Simulation summary

MoNiSi in F-43m, cubic; DFT (PBEsol); electronic density of states near the Fermi level (within about 0.4 eV): 1.077 states/eV per atom; spin polarization P close to the Fermi level: 12.95 %; max. atomic spin moment ms: 0.740 Bohr magnetons